Relaxed structures from a DFT study of S on O's site next to a vacancy of O in HfO2 (P21/c)

They can include metastable forms and reference structures, such as a clean host or a free molecule. Learned potentials proposed many of the starting structures, and made any amorphous part.

A periodic cell (Hf48O94S, charge -1, net moment 1 μB), relaxed in HSE06:
143
Lattice="-4.2489 10.3633 -5.2169 4.2489 10.3633 5.2169 11.0918 -5.1816 -5.2374" pbc="T T T"
Hf 7.61 5.327 -8.853
O 6.073 6.493 -7.895
O 6.581 3.824 -7.683
O 6.673 9.029 -7.741
O 8.49 0.902 -7.062
O 8.501 6.079 -7.094
O 8.496 11.237 -7.065
O 3.327 6.056 -7.016
Hf 5.099 10.127 -6.766
Hf 5.035 4.969 -6.715
Hf 7.305 2.372 -6.299
Hf 7.307 7.545 -6.338
Hf 2.155 7.591 -6.301
O -1.193 8.575 -6.077
O 9.02 -1.703 -6.033
O 3.886 3.453 -6.014
O 9.012 8.65 -6.029
O 3.898 8.654 -6.023
O 8.964 3.526 -5.926
O 10.792 -3.94 -5.366
O 5.743 1.255 -5.35
O 10.848 1.276 -5.361
O 10.854 6.431 -5.357
O 5.75 11.613 -5.351
O 10.829 11.594 -5.353
O 0.851 11.668 -5.386
O 0.627 6.426 -5.337
O 5.738 6.436 -5.322
O 6.194 3.921 -5.086
O 1.089 9.103 -5.075
O 6.225 9.094 -5.127
S -1.634 11.232 -4.962
O 8.066 6.866 -4.456
O 8.059 1.693 -4.433
O 2.936 6.908 -4.423
O 3.022 12.087 -4.413
O 8.044 12.057 -4.446
Hf 9.822 -2.396 -4.153
Hf 9.766 7.977 -4.155
Hf -0.371 13.225 -4.169
Hf 4.639 2.796 -4.122
Hf 9.759 2.811 -4.13
Hf -0.498 7.999 -4.137
Hf 4.651 7.982 -4.148
Hf 9.734 13.147 -4.14
Hf 4.688 13.183 -4.134
Hf 6.88 0.196 -3.699
Hf 11.994 0.215 -3.731
Hf 1.751 5.406 -3.712
Hf 6.871 5.393 -3.694
Hf 11.991 5.397 -3.72
Hf 1.789 10.597 -3.726
Hf 6.871 10.563 -3.711
Hf 11.977 10.572 -3.724
Hf 6.878 15.784 -3.702
O 8.602 -0.899 -3.419
O 3.472 4.314 -3.415
O 8.569 4.288 -3.373
O 3.489 9.489 -3.415
O 8.583 9.468 -3.419
O 3.494 14.688 -3.426
O 8.571 14.666 -3.413
O -1.796 9.219 -3.21
O 5.331 1.339 -2.751
O 10.435 1.323 -2.744
O 0.191 6.531 -2.735
O 5.308 6.519 -2.725
O 10.425 6.512 -2.743
O 0.228 11.713 -2.735
O 5.326 11.693 -2.732
O 10.418 11.683 -2.745
O 5.291 16.896 -2.73
O 5.778 -1.316 -2.496
O 10.901 3.846 -2.515
O 0.664 3.875 -2.54
O 5.781 3.858 -2.492
O 5.795 9.027 -2.51
O 10.898 9.021 -2.51
O 0.666 9.056 -2.495
O 0.692 14.223 -2.504
O 5.789 14.215 -2.505
O 7.671 0.889 -1.848
O 2.503 6.073 -1.829
O 7.628 6.074 -1.813
O 12.732 6.052 -1.837
O 2.524 11.243 -1.819
O 7.629 11.24 -1.835
O 2.495 16.4 -1.825
Hf 4.133 -0.137 -1.525
Hf -0.897 4.976 -1.534
Hf 4.21 4.975 -1.534
Hf 9.355 4.987 -1.527
Hf -0.908 10.112 -1.529
Hf 4.221 10.147 -1.532
Hf 9.337 10.146 -1.539
Hf -0.895 15.314 -1.529
Hf 4.222 15.335 -1.533
Hf 1.293 2.358 -1.138
Hf 6.523 2.387 -1.128
Hf 11.55 2.365 -1.113
Hf 1.322 7.566 -1.1
Hf 6.443 7.568 -1.091
Hf 11.573 7.56 -1.093
Hf 1.329 12.726 -1.097
Hf 6.432 12.732 -1.104
Hf 1.32 17.905 -1.094
O 3.012 3.502 -0.777
O 8.204 3.494 -0.789
O 13.251 3.457 -0.817
O 3.033 8.657 -0.804
O 8.151 8.666 -0.794
O 3.038 13.836 -0.806
O 4.877 6.443 -0.123
O 9.988 6.46 -0.117
O 4.854 11.633 -0.132
O 10.505 3.941 0.098
O 0.238 3.954 0.078
O 5.384 3.95 0.1
O 0.234 9.099 0.114
O 5.346 9.097 0.096
O 10.47 9.108 0.102
O 0.238 14.271 0.107
O 5.355 14.285 0.094
O 0.195 19.418 0.127
O 2.08 17.193 0.745
O 2.087 6.882 0.778
O 7.183 6.932 0.806
O 12.313 6.897 0.783
O 2.081 12.068 0.788
O 7.18 12.074 0.767
Hf 3.793 7.991 1.076
Hf 8.9 8.022 1.1
Hf 3.788 13.179 1.068
Hf 6.031 5.417 1.517
Hf 6.018 10.602 1.506
O 2.594 4.246 1.811
O 2.605 9.48 1.806
O 7.719 9.542 1.808
O 2.589 14.651 1.814
O 4.437 6.511 2.484
O 4.468 11.703 2.502
O 4.917 9.028 2.719
Hf 3.354 10.122 3.701
